Calculated properties

compound & symmetry & functional & remark & ΔE$_{mix}$ vs. Immm Sr$_{2}$Pd$_{2}$Ag and Immm Ba$_{2}$Pd$_{2}$Ag [meV atom⁻¹] \\
\hline
BaSr3Pd4Ag2 & C2 & vdW-DF-cx & doubtful: it includes the strain energy of another functional's geometry & 2.337 \\